Calculated properties

Calculations on (Mg, Hf) co-doped layered hexagonal GaN with 16.7% Mg and 16.7% Hf on the cation sites, layers held flat (epitaxially strained to the (0001) plane of the wurtzite phase at +2% biaxial strain, single Ga32Mg8Hf8N48 SQS) with HSE06 on r2SCAN+rVV10 geometries (remark: this method missed its lab check) yield a calculated band-gap energy (counting any defect levels) of 2.65 eV.